## amorphous InGaZnO4 generated with a cooling rate of 270 K/ps, O atom (bonded to 2 Ga and 1 Zn; 3.45 Å from the defect) at an O vacancy holding one H (charge +1; as H on metal; the missing O was bonded to 2 In, 1 Ga and 1 Zn; nearest metals Ga at 1.8 Å, In at 2.2 Å, In at 2.3 Å, Zn at 2.4 Å and In at 3.6 Å)
DFT (r2SCAN) results
remark: such values missed their lab check; a learned potential made the glass
quadrupole coupling C_Q of ¹⁷O: 5.30 MHz
field-gradient asymmetry η: 0.24